Computed values

compound & system & method & remark & result \\
\hline
α-cristobalite SiO₂(101) surface with 4.9 single silanol groups/nm² & reaction O-SiI3* + NH3 → O-SiI2(NH2)* + HI (co-reactant's ligand exchange; following O-H* + SiI4 → O-SiI3* + HI; the grafted Si is bonded to one O of the surface), cell area 1.63 nm² & transition-state theory on HSE06-D3(BJ)//r2SCAN+rVV10 with a ωB97M-V cluster correction & r2SCAN+rVV10 missed its lab check on barriers & log10 of the rate of crossing the barrier in s⁻¹ (from the gas at 1 Torr, per free site, 100 °C) 3.0; log10 of the rate of crossing the barrier in s⁻¹ (from the gas at 1 Torr, per free site, 200 °C) 3.0; log10 of the rate of crossing the barrier in s⁻¹ (from the gas at 1 Torr, per free site, 300 °C) 3.0; log10 of the rate of crossing the barrier in s⁻¹ (from the gas at 1 Torr, per free site, 400 °C) 3.1; log10 of the rate constant of crossing the barrier in s⁻¹ (from the adsorbed state, 100 °C) 6.6; log10 of the rate constant of crossing the barrier in s⁻¹ (from the adsorbed state, 200 °C) 8.3 \\
Si(110) surface with each topmost Si atom bonded to one H atom & etch step (*Si)(*SiH)2Si• + SF6(g) → (*Si)(*SiH)2SiF + SF5(g) (the dangling bond taking F from SF6), cell area 1.25 nm² & transition-state theory on r2SCAN+rVV10 & this method missed its lab check on barriers; semilocal DFT tends to lower or remove radicals' barriers & log10 of the rate of crossing the barrier in s⁻¹ (from the gas at 1 Torr, per free site, 25 °C) 1.2; log10 of the rate of crossing the barrier in s⁻¹ (from the gas at 1 Torr, per free site, 250 °C) 2.3; log10 of the rate of crossing the barrier in s⁻¹ (from the gas at 1 Torr, per free site, 600 °C) 3.1; log10 of the rate constant of crossing the barrier in s⁻¹ (from the adsorbed state, 25 °C) 9.1; log10 of the rate constant of crossing the barrier in s⁻¹ (from the adsorbed state, 250 °C) 11.0 \\